Crystal; System; Method; Remark; Result
N_O in a-InGaZnO4; at an O site originally bonded to Ga at 1.91 Å, In at 2.14 Å, In at 2.26 Å, In at 2.33 Å, Fermi level at the conduction band minimum, against ½N2 and ½O2; DD-PBE0; "a learned potential made the glass; not checked against measurements, and a related check on crystals missed; one site in one model"; "formation energy (charge +1) 6.77 eV; formation energy (charge -1) 3.64 eV"
CF3 adsorbed on Rh(111) precovered with 4.0 I per nm²; 1.01 nm² cell; r2SCAN+rVV10//rev-vdW-DF2; "the same calculation in rev-vdW-DF2 missed its lab check on clean surfaces; the slab's lower magnetic state isn't used"; "formation energy (against HF(g), CH4(g) and H2(g)) 1.98 eV; change in adsorption energy from the clean surface (positive if weaker) -0.02 eV"
CH3NHCH2 adsorbed on the Ni(111) surface; -; rev-vdW-DF2; this method missed its lab check; formation energy (against CH4(g), NH3(g) and H2(g)) 1.25 eV
CH3C(CH)C(CH)CH3 adsorbed on the Ru(10-11) surface; -; optB88-vdW//rev-vdW-DF2; the same calculation in rev-vdW-DF2 missed its lab check; formation energy (against CH4(g) and H2(g)) 3.61 eV
CH3C(C)(CH3)NH2 adsorbed on the Ir(111) surface; -; RPBE//rev-vdW-DF2; the same calculation in rev-vdW-DF2 missed its lab check; formation energy (against CH4(g), NH3(g) and H2(g)) 3.82 eV
NH2 on the (110) surface of molybdenum precovered with 2.9 (CH3)3CN species per nm²; 1.75 nm² cell; r2SCAN+rVV10//rev-vdW-DF2; the same calculation in rev-vdW-DF2 missed its lab check on clean surfaces; formation energy (against NH3(g) and H2(g)) -1.06 eV
Al(N(CH3)2)(hfac) adsorbed on Al-terminated θ-CuAl2(001); hfac: hexafluoroacetylacetonate; optB88-vdW//rev-vdW-DF2; the same calculation in rev-vdW-DF2 missed its lab check; formation energy (against Al(s), CH4(g), NH3(g), H2O(g), HF(g) and H2(g)) 6.16 eV
adsorbed CH3N(CH)CH2CH2N(CH3)CH3 on Al/Ni-terminated NiAl(110); -; rev-vdW-DF2; this method missed its lab check; formation energy (against CH4(g), NH3(g) and H2(g)) 5.51 eV
SiH2Br on a ScSi(010) surface terminated by both Sc and Si atoms (indexed with c < a < b); -; rev-vdW-DF2; "this method missed its lab check; a bond is so stretched that an adsorbate may be little more than its pieces; some starts fell apart, so it may be short-lived"; formation energy (against SiH4(g), HBr(g) and H2(g)) -2.73 eV
SiHCl2 adsorbed on Si-terminated tetragonal MoSi2(112) precovered with 9.7 N per nm²; 1.24 nm² cell; rev-vdW-DF2; "this method missed its lab check on clean surfaces; the surface itself rearranges; the layer has a lower arrangement that the search missed; may include a further rebuilding of the surface"; formation energy (against HCl(g), SiH4(g) and H2(g)) -2.69 eV